Computed values

TaNbV10 (space group C2/m); optB88-vdW; electronic density of states near the Fermi level (within about 0.4 eV): 1.619 states/eV per atom
zircon lutetium orthovanadate, uniaxial strain ε = +2% along [110]; HSE06; calculated smallest direct gap: 4.483 eV; vs observed: unstrained LuVO4 (I41/amd): band gap 3.8 eV (single crystal)